First-principles data

ferroelectric NaNO2 / PBE+D3 (remark: the highest of several in any direction) / LO phonon frequency at Γ 1333 cm⁻¹
Cs2HfF6 in P-3m1 / HSEsol (remark: the highest of several in any direction) / LO phonon frequency at Γ 541 cm⁻¹
pyrochlore Y2Ti2O7 in Fd-3m / revPBE (remark: the highest of several) / LO phonon frequency at Γ 683 cm⁻¹
scheelite-type BaMoO4 in I41/a / PBE0 (remark: the highest of several in any direction) / LO phonon frequency at Γ 936 cm⁻¹